NiCl2* dissociation to NiCl* and Cl* on the Ni/Si-terminated NiSi(111) surface at a preadsorbed CH3 coverage of 5.2 nm⁻², simulation cell of 1.16 nm² in the surface plane | harmonic transition-state theory on optB88-vdW//rev-vdW-DF2 (remark: the same calculation in rev-vdW-DF2 missed its lab check on clean surfaces' barriers; the barrier may be too high, as the path starts above the reactants' lowest state; the layer rearranges into a higher form than its reference, and a lower one may exist) | lg(k_rev/s⁻¹) at 300 °C, site-normalised, unit coverages: 5.6 | decadic logarithm of the reactive sticking coefficient at 300 °C in the absence of blocking by the layer: 0.0
dissociation of adsorbed SiH2I2 into SiHI2* and H* on the Co/Si-terminated (100) surface of CoSi at a Cp precoverage of 1.9 nm⁻², simulation cell of 1.56 nm² in the surface plane | harmonic transition-state theory on rev-vdW-DF2 (remark: this method missed its lab check on clean surfaces' barriers) | lg(k_rev/s⁻¹) at 300 °C, site-normalised, unit coverages: 9.0 | decadic logarithm of the reactive sticking coefficient at 300 °C in the absence of blocking by the layer: 0.0
the reaction CH3OH* + O* → CH3O* + OH* on Mo(110) precovered with 10.7 O per nm², 1.12 nm² cell | harmonic transition-state theory on optB88-vdW//rev-vdW-DF2 (remark: the same calculation in rev-vdW-DF2 missed its lab check on clean surfaces' barriers; the layer rearranges into a lower form than its reference; the layer has a lower arrangement that the search missed; the layer rearranges into a higher form than its reference, and a lower one may exist) | lg(k_rev/s⁻¹) at 300 °C, site-normalised, unit coverages: 1.7
Langmuir–Hinshelwood step HCOOH* + O* → HCOO* + OH* on the (10-15) surface of Ru precovered with 8.9 O per nm², simulation cell of 1.35 nm² in the surface plane | harmonic transition-state theory on r²SCAN+rVV10//rev-vdW-DF2 (remark: the same calculation in rev-vdW-DF2 missed its lab check on clean surfaces' barriers; the layer rearranges into a higher form than its reference, and a lower one may exist; the search may have missed a lower arrangement of the layer) | lg(k_rev/s⁻¹) at 300 °C, site-normalised, unit coverages: 5.4
reaction Ir(C2H4)(Cp)* → Ir(Cp)* + C2H4* on Ir(100) | harmonic transition-state theory on RPBE//rev-vdW-DF2 (remark: close to its periodic image, so may depend on the cell's size) | lg(k_rev/s⁻¹) at 300 °C, site-normalised, unit coverages: -7.2
surface reaction in which Rh(cod)(Cp)* splits into Rh(cyclo[CCHCHCHCH])(cod)* and H* on a Rh(100) slab, cod: 1,5-cyclooctadiene | harmonic transition-state theory on optB88-vdW//rev-vdW-DF2 (remark: the same calculation in rev-vdW-DF2 missed its lab check on barriers; an adsorbate's ring lies on the surface, and has nearly left its metal) | lg(k_rev/s⁻¹) at 300 °C, site-normalised, unit coverages: -13.5
splitting of chemisorbed PF3 into adsorbed PF2 and a fluorine adatom on Al-terminated NiAl(100) | harmonic transition-state theory on rev-vdW-DF2 (remark: this method missed its lab check on barriers; an adsorbate has partly split; further bonds break past the saddle) | lg(k_rev/s⁻¹) at 300 °C, site-normalised, unit coverages: -3.1
reaction SiH2I2* → SiHI2* + H* on Si-terminated CoSi2(111) precovered with 2.7 Me-amd per nm², 1.49 nm² cell, Me-amd: N,N'-dimethylacetamidinate | harmonic transition-state theory on r²SCAN+rVV10//rev-vdW-DF2 (remark: the same calculation in rev-vdW-DF2 missed its lab check on clean surfaces' barriers; the layer rearranges into a lower form than its reference; the layer rearranges into a higher form than its reference, and a lower one may exist; the layer has a lower arrangement that the search missed; the barrier may be too low, as DFT didn't follow the whole path) | lg(k_rev/s⁻¹) at 300 °C, site-normalised, unit coverages: 2.5